Simulation summary

polar orthorhombic HfO₂ (space group 29) with a cation-site Ti fraction of 6.25%, stress-free, one quasi-random Hf30Ti2O64 cell, uniform polarization reversal with the polar and spacer layers swapping roles / r²SCAN+rVV10 (remark: this method missed its lab check; real films switch at far lower fields) / intrinsic coercive field for forward switching, from the steepest slope of the energy path 13.2 MV/cm / intrinsic Ec from the steepest slope of the path (backward) 13.3 MV/cm
AlCu₃ [Pmmn], stoichiometric crystal, with the a axis shorter than b / PBEsol + transition-state theory with r²SCAN vibrations (remark: the same calculation in r2SCAN missed its lab check on diffusion in compounds; leaves out a mechanism that could be faster; a lower path may exist) / diffusion activation energy Q of Al along [100] for net transport, not tracer diffusion, at 300 °C 2.22 eV / base-10 logarithm of the net-transport diffusion coefficient of aluminum along [100], as distinct from its tracer value, in cm²/s at 100 °C -31.5 / base-10 logarithm of the net-transport diffusion coefficient of aluminum along [100], as distinct from its tracer value, in cm²/s at 300 °C -21.0 / base-10 logarithm of the net-transport diffusion coefficient of aluminum along [100], as distinct from its tracer value, in cm²/s at 400 °C -18.1
a 6-atom Cu cluster on bare TaC(100), lowest flat-lying form / r²SCAN+rVV10 / smallest Cu-Cu separation within the cluster 2.38 Å / shortest adsorbate–C(surface) distance 1.94 Å / cluster net charge from Bader analysis -0.04 e / net Hirshfeld spin moment of the cluster 0.0 Bohr magnetons / E_adh (vs. isolated cluster at its as-adsorbed geometry, positive if bound) 10.72 eV
clean RuAl(110) slab, O atom (bonded to C, and to Al and Ru of the surface) of intact adsorbed hexafluoroacetylacetone (enol), coverage 1.00 per nm² / RPBE ΔSCF on r²SCAN+rVV10 geometries (remark: its lab check passed, but had no case like this) / O 1s core-electron binding energy (CEBE) from EF on a scale anchored to one measured line 531.51 eV
an isolated pair of neutral Rb and Ir atoms, lowest electronic state found, relative to the separate atoms / scalar-relativistic MP2 (remark: not checked against measurements) / energy relative to the separated atoms at R = 0.5 Å 3328.6 eV / energy relative to the separated atoms at R = 0.6 Å 1759.2 eV / energy relative to the separated atoms at R = 0.7 Å 1009.6 eV / energy relative to the separated atoms at R = 0.8 Å 608.0 eV / energy relative to the separated atoms at R = 0.9 Å 371.5 eV / energy relative to the separated atoms at R = 1 Å 228.3 eV
bixbyite In₂O₃ [Ia3̄], Sn-for-In substitution paired with an In vacancy defect, charge -1, spin 1/2, on the In site with 6 O at a mean 2.18 Å and the In site with 6 O at a mean 2.19 Å, about C1 symmetry, nucleus: In with 6 O at 2.11 to 2.24 Å, 2.23 Å from the atom with the most spin / PBEsol on HSE06 geometries (remark: this charge is never the stable one) / e²Qq/h of ¹¹⁵In 121 MHz / Voronoi atomic spin population ρ -0.004 electrons
Ru(101̄1) with adsorbed C₂H₂ / optB88-vdW//rev-vdW-DF2 (remark: the same calculation in rev-vdW-DF2 missed its lab check on binding energies) / harmonic ΔG_ads at 200 °C, 10 Pa -1.96 eV / harmonic ΔG_ads at 300 °C, 10 Pa -1.71 eV / harmonic ΔG_ads at 400 °C, 10 Pa -1.46 eV
clean amorphous InGaZnO₄, C atom (bonded to O and Co; C-O 1.16 Å, C-Co 1.72 Å) of intact adsorbed dicobalt hexacarbonyl tert-butylacetylene, coverage 0.86 per nm² / r²SCAN on r²SCAN+rVV10 geometries (remark: one small patch, and a learned potential made the glass) / ground-state q_Bader(C) 0.99 e
freestanding (112)-oriented tetragonal ZrO₂ (P42/nmc) thin film with a thickness of 16 cation layers, indexed on a 3.6 × 3.6 × 5.2 Å cell, bare / r²SCAN+rVV10 (remark: not checked against measurements; the k-mesh can miss a band edge) / electron affinity from the bulk CBM, averaged over both surfaces 2.47 eV
oxygen vacancy located in the (100) 180° domain wall of tetragonal BaTiO₃, with a and b clamped to SrTiO3, charge +2, defect at (0.5, 0, 0.5) of the non-polar parent's cell, one defect per 65 Å² of wall, wall moving held flat / r²SCAN on r²SCAN+rVV10 geometries (remark: not checked against measurements; uncorrected for its images' field, which can attract the wall) / barrier to the wall stepping through the defect in the more favorable direction 0.301 eV / domain-wall step barrier through the defect, harder direction 0.301 eV / largest overall uphill energy for the domain wall to get past the defect, easier of the two directions 0.314 eV / overall energy barrier for the domain wall to pass the defect, harder direction 0.315 eV
Si-substituted ZrO₂ with the tetragonal P42/nmc structure and an Si cation fraction of 6.25%, clamped to the polar phase's (111) plane at -3% biaxial strain, in its own lowest orientation, one quasi-random Zr30Si2O64 cell / r²SCAN+rVV10 (remark: not checked against measurements; the tetragonal cell is distorted, and is tetragonal only on average) / mean high-frequency relative permittivity 4.94
cubic BN, O-for-N substitution paired with a B vacancy defect, in its lowest form at each charge / r²SCAN (remark: not checked against measurements) / charge-state -2 relaxation volume, Fermi level pinned to the valence band edge 2.0 Å³ / defect relaxation volume in charge state -2 at EF = E_CBM 0.9 Å³ / slope of defect formation energy vs. (001) biaxial tensile strain, charge state -2, Fermi level at VBM -77 meV/% / rate of change of the formation energy with uniaxial-stress tensile strain along [110], q = -2, Fermi energy at the valence band edge, lowest value over orientations -45 meV/% / max ∂E_form/∂ε for [110] uniaxial stress, tension positive, maximum taken over orientations, charge state q = -2, εF = VBM -32 meV/%
wurtzite ZnO [P6₃mc], F-for-O substitution, in its lowest form at each charge / r²SCAN (remark: not checked against measurements) / charge-state +1 relaxation volume, Fermi level pinned to the valence band edge 6.1 Å³ / defect relaxation volume in charge state +1 at EF = E_CBM 7.7 Å³ / slope of defect formation energy vs. (001) biaxial tensile strain, charge state +1, Fermi level at VBM -72 meV/% / strain derivative of the defect formation energy under uniaxial tension along [100], charge state +1, Fermi level at the VBM -19 meV/%
As substituting for Si at the coincidence interface of C54 TiSi2(001) with Ta-terminated WC-type TaN(0001), most stable site, one solute atom per 1.38 nm², matched at 7:19 surface cells, rotated by 4.2°, TaN strained by -1.2% and -1.8%, with a the shortest axis and c the longest / r²SCAN (remark: an idealized interface, with no sites tried inside the TaN; the host has moments that may be an artifact) / closest As-Si separation at the solute atom 2.44 Å / closest As-Ti separation at the solute atom 2.44 Å / closest As-Ta separation at the solute atom 2.55 Å / Bader partial charge of the As impurity atom -1.19 e / Voronoi volume VV of solute As 14.7 Å³
amorphous indium gallium oxide with an atomic In:Ga ratio of 1:2, Ga atom (neighbours O at 1.82, 1.82 and 1.86 Å; nearest metal In at 2.82 Å; 1.54 Å from the defect) at an O vacancy (charge +1; the missing O was bonded to 1 In and 2 Ga; nearest metals Ga at 1.5 Å, Ga at 2.1 Å, In at 2.2 Å, Ga at 3.4 Å and Ga at 3.4 Å) / r²SCAN (remark: a learned potential made the glass; this form is never the stable one in HSE06) / s-projected atomic spin population (PAW sphere) 0.042 electrons / p-electron spin moment of the atom within its PAW sphere 0.084 electrons / spin-up minus spin-down d occupation in the atom's PAW sphere 0.015 electrons
amorphous 1:1:2 indium-gallium-zinc oxide, O atom (bonded to 1 Ga and 2 Zn at 1.81 to 1.96 Å), defect-free, quenched sample 2 / r²SCAN (remark: such values missed their lab check; a learned potential made the glass) / NQCC C_Q for ¹⁷O 4.85 MHz / EFG asymmetry parameter η 0.82